Simulation summary

O7Sc3Ta (#20), -0.8% equibiaxial strain in (010) | DFT (PBEsol) | first-shell Sc bond distance (max.): 2.339 angstrom | out-of-plane strain ε⊥ for the (010) orientation: 0.446 %
LaO7ScSi2 (#5), -1% equibiaxial strain in (001) | DFT (PBE) | first-shell Sc bond distance (max.): 2.213 angstrom | out-of-plane strain ε⊥ for the (001) orientation: 1.101 %
AlIn2O6Sc (#8), +2% equibiaxial strain in (010) | DFT (LDA) | first-shell Sc bond distance (max.): 2.197 angstrom | out-of-plane strain ε⊥ for the (010) orientation: -1.300 %
Sc3V3Bi2 (Amm2), at 0.5 GPa | DFT (PBE) (remark: doubtful) | first-shell Sc bond distance (max.): 3.234 angstrom | volumetric strain: -0.655 %
Ga3O6Sc (#8), +1.6% equibiaxial strain in (001) | DFT (PBEsol) | first-shell Sc bond distance (max.): 2.383 angstrom | out-of-plane strain ε⊥ for the (001) orientation: -1.298 %
AlIn3N8Sc2Y2 (#3), ε_[001] = +0.75%, uniaxial | DFT (PBE) | first-shell Sc bond distance (max.): 2.346 angstrom | avg. transverse strain εT: -0.172 %
InN2Sc (#12), +0.8% equibiaxial strain in (001) | DFT (PBE) | first-shell Sc bond distance (max.): 2.319 angstrom | out-of-plane strain ε⊥ for the (001) orientation: -0.628 %
Ga2N5Sc3 (#12), -2.25% equibiaxial strain in (100) | DFT (PBEsol) | first-shell Sc bond distance (max.): 2.252 angstrom | out-of-plane strain ε⊥ for the (100) orientation: 1.514 %
Sc2ZrAs2Se2 (Pmmm), -2% biaxial strain in the (001) plane | DFT (LDA) | first-shell Sc bond distance (max.): 2.668 angstrom | out-of-plane strain ε⊥ for the (001) orientation: 0.533 %
O3Sc2 (#12), ε_[001] = -2.4%, uniaxial | DFT (r2SCAN) | first-shell Sc bond distance (max.): 2.372 angstrom | avg. transverse strain εT: 0.548 %
HO2Sc (#36), pressurized to 6 GPa | r²SCAN+D3(BJ) | first-shell Sc bond distance (max.): 2.142 angstrom | volumetric strain: -6.132 %
N2NbOSc (#65) | DFT (PBE) | first-shell Sc bond distance (max.): 1.873 angstrom
Y3Sc2InN6 (P2/m), -0.75% uniaxial strain along [100] | DFT (PBEsol) | first-shell Sc bond distance (max.): 2.348 angstrom | avg. transverse strain εT: 0.168 %
O6Pb2ScTa (#25), ε_[001] = +2%, uniaxial | DFT (PBE) | first-shell Sc bond distance (max.): 2.362 angstrom | avg. transverse strain εT: -0.475 %
Al2InN5Sc2 (#12), +0.5% equibiaxial strain in (010) | DFT (PBEsol) | first-shell Sc bond distance (max.): 2.370 angstrom | out-of-plane strain ε⊥ for the (010) orientation: -0.221 %
Y2Sc3N5 (C2/m), +0.75% biaxial strain in the (001) plane | DFT (PBE) | first-shell Sc bond distance (max.): 2.368 angstrom | out-of-plane strain ε⊥ for the (001) orientation: -0.377 %
AlN6Sc5 (#12), -1% equibiaxial strain in (001) | DFT (PBE) | first-shell Sc bond distance (max.): 2.305 angstrom | out-of-plane strain ε⊥ for the (001) orientation: 0.540 %
O4ScTa (#36), pressurized to 10 GPa | DFT (r2SCAN) | first-shell Sc bond distance (max.): 2.426 angstrom | volumetric strain: -7.553 %
ScNbS4 (P2/m), +1.5% biaxial strain in the (100) plane | PBE+D3(BJ) | first-shell Sc bond distance (max.): 2.580 angstrom | out-of-plane strain ε⊥ for the (100) orientation: -0.577 %
ScNbH2 (Pmmm), +2.4% biaxial strain in the (100) plane | DFT (PBE) | first-shell Sc bond distance (max.): 2.047 angstrom | out-of-plane strain ε⊥ for the (100) orientation: -1.211 %
Al2GaN4Sc (#8), ε_[010] = -1.5%, uniaxial | DFT (PBEsol) | first-shell Sc bond distance (max.): 2.084 angstrom | avg. transverse strain εT: 0.412 %
ScTiN2 (Pmmn), -2% uniaxial strain along [010] | DFT (PBE) | first-shell Sc bond distance (max.): 2.259 angstrom | avg. transverse strain εT: 0.394 %
LaNaNbO6Sc (#12), ε_[100] = +1%, uniaxial | DFT (r2SCAN) | first-shell Sc bond distance (max.): 2.122 angstrom | avg. transverse strain εT: -0.213 %
NbNi2Sc (#6), ε_[100] = -1.2%, uniaxial | DFT (PBEsol) | first-shell Sc bond distance (max.): 2.664 angstrom | avg. transverse strain εT: 0.389 %